Calculated properties

| compound | symmetry | case | theory | remark | result |
|---|---|---|---|---|---|
| SiH₂I₂(ads) → SiH₂I(ads) + I(ads) on acac-precovered (2.6 nm⁻²) Co/Si-terminated CoSi(100) | - | 1.56 nm² cell, acac: acetylacetonate | rev-vdW-DF2 | this method missed its lab check on clean surfaces' barriers; the clean surface's cell may differ in width | energy of the transition state less that on the clean surface, both relative to the gas 1.55 eV |
| Ru₂Al₃ | I4/mmm, No. 139 | vacancy-mediated migration of Ca, on the Al sublattice, in a pair with one Al vacancy | r2SCAN | not checked against measurements; an upper bound; activation energies built on it missed their lab check | migration barrier (within the (001) plane) 1.76 eV; upper bound on the migration barrier (in all three dimensions) 3.96 eV; top of the highest hop in which the guest moves (above the lowest guest-vacancy pair) 0.31 eV |
| [Hf(C₆H₅O₇)(H₂O)₅]+ (solvent: water) | - | square antiprismatic, singlet, ligand bound by 1 alcohol O and 2 carboxyl O, protonated at carboxyl O; ligand, in any protonation state: citrate | B3LYP-D4/C-PCM with no outer waters | - | O-H bond length of the most positive H 0.972 Å; zero-point energy 639.0 kJ/mol; coordination number of Hf 8 |
| 4H-SiC | P63mc | Pd on Si's site, 4H polytype, charge 0, spin 1, on the hexagonal site of Si, about Cs symmetry, nucleus: Pd with 4 C at 2.03 to 2.10 Å, part of the defect and with the most spin | r²SCAN on HSE06 geometries | transition-metal guests' couplings missed their lab check; the ground state is unsure; the orbital term is left out, and may be large | axial ¹⁰⁵Pd hyperfine coupling b (A∥ = a + 2b) 12.7 MHz |
| adsorbed IrCl₃ on Ir(111) with preadsorbed Cl at 7.8 atoms/nm² | - | in-plane cell area 1.03 nm² | optB88-vdW//rev-vdW-DF2 | the same calculation in rev-vdW-DF2 missed its lab check on clean surfaces; the layer rearranges into a higher form than its reference, and a lower one may exist; an adsorbed state may be short-lived; the search may have missed a lower arrangement of the layer | adsorption energy (negative if bound) -2.32 eV |
| non-crystalline In-Zn oxide of metal composition In:Zn = 1:5 | - | O atom (bonded to 1 In and 3 Zn; 3.46 Å from the defect) at an O vacancy (charge +2; the missing O was bonded to 4 Zn; nearest metals Zn at 1.7 Å, Zn at 2.4 Å, Zn at 2.7 Å, Zn at 2.9 Å and In at 3.1 Å) | HSE06 on r²SCAN geometries | such values missed their lab check; a learned potential made the glass; includes a lasting rearrangement of the glass | quadrupole coupling C_Q of ¹⁷O -2.57 MHz |
| uncovered W(110) surface | - | reaction Ta(NMe2)5 → Ta(NMe2)4* + NMe2* (dissociative adsorption), A = 1.13 nm² per surface cell | RPBE//r²SCAN+rVV10 | r2SCAN+rVV10 missed its lab check on barriers; a barrierless path may exist; a lower path may exist; other bonds change too | activation barrier (from the start of the path) -0.01 eV; transition-state energy (relative to the separated reactants) 1.65 eV; reverse barrier 1.17 eV; overall barrier (largest rise from any state to a later one) 1.66 eV |
| α-AlF₃(01-12) at the hexacoordinated surface site | - | reaction Al(Me2amd)2* + F* + H(Me2amd)(g) → Al(Me2amd)3* + HF(g) (Me2amd = N,N'-dimethylacetamidinate) at a top Al atom (originally bonded to 6 F), surface area of 1.92 nm² per cell | ωB97M-V//r²SCAN+rVV10 | not checked against measurements; a state may be metastable | reaction energy of the ligand's uptake 1.23 eV |
| ferroelectric orthorhombic HfO₂ | - | Zr_Hf-F_O, ground-state configuration in each charge state | r2SCAN | the supercell may bias an open shell's anisotropy; not checked against measurements | lowest principal value of the elastic dipole (positive if it expands the crystal) (charge 0) 1.4 eV; middle principal value of the elastic dipole (positive if it expands the crystal) (charge 0) 4.5 eV; highest principal value of the elastic dipole (positive if it expands the crystal) (charge 0) 9.4 eV |
| (100) silicon with a 2×1 dimer reconstruction and every dimer atom singly Cl-terminated | - | etch step FNO(g) → F (held as an anion, near the surface but with no covalent bond to it) + NO (near the surface, with no covalent bond to it), with none of the surface's bonds parted, where the NO is held as a cation (the first reaction of FNO near the Si-Si back bond of (*Si)2(*SiCl)SiCl), simulation cell of 1.18 nm² | r²SCAN+rVV10 | the saddle may be that of another motion; so low a frequency is only rough | lower bound on the transition state's imaginary frequency 174 cm-1 |
| non-crystalline In-Zn oxide of metal composition In:Zn = 1:3 | - | Zn atom (neighbours O at 2.00, 2.02 and 2.08 Å; H at 1.62 Å; nearest metal Zn at 2.68 Å; 1.62 Å from the defect) at an O vacancy with one H 3.0 Å away (charge -1; as H on metal; the missing O was bonded to 1 In and 3 Zn; the metals nearest to the vacant site are Zn at 1.4 Å, Zn at 1.5 Å, In at 2.1 Å, Zn at 2.5 Å and Zn at 3.2 Å) | r2SCAN | such values missed their lab check; a learned potential made the glass; it may ionize in a larger cell; metals trap two of the electrons, and in HSE06 such forms are almost never as stable as charge +1 | quadrupole coupling C_Q of ⁶⁷Zn 28.2 MHz; field-gradient asymmetry η 0.30 |
| initially bare Al(100), then modified (added O: 3.1 per nm²) | - | recoil ejection of O from the surface, kick along the outward normal to the O atom, which has 3 O-Al bonds to the surface and is outermost, 1.27 nm² cell at 0 K, one trajectory after a recoil of 10.07 eV | r²SCAN molecular dynamics | - | gain in potential energy (at 57.08 fs) 8.05 eV; gain in potential energy (at 71.85 fs) 8.28 eV; gain in potential energy (at 88.15 fs) 8.52 eV |